Computed values

At the r²SCAN level, Ti substituting for Sc at the Σ5 (310)[001] symmetric tilt grain boundary in L12 Al3Sc (1.89 solute atoms per nm²) shows a minimum Ti–Al separation of 2.77 Å, a minimum Ti–Sc separation of 3.38 Å and an expansion normal to the boundary relative to the clean boundary of -0.06 Å.